PET-OMat-S (machine-learned potential) gives FeIr$_{2}$ (Fmmm) a mean atomic volume of 13 Å³ per atom.